[HISS] V_O near the a-SiO2/β-Ga2O3(010) interface, 2.4 Å into β-Ga2O3 from interface 1, site bonded to 4 Ga (remark: one site in one model; shallow levels aren't counted): stable charge state at E_F = VBM of β-Ga2O3 = 2 e, ground-state charge q at the n-type limit (E_F = CBM) of β-Ga2O3 = 0.00 e